Simulation summary

* La2CeSn3Bi6 intermetallic (C2/m, #12): HSE06 (remark: doubtful: it includes the strain energy of another functional's geometry) formation energy referenced to the P4/mmm phases of LaSnBi2 and CeSnBi2 1.886 meV per atom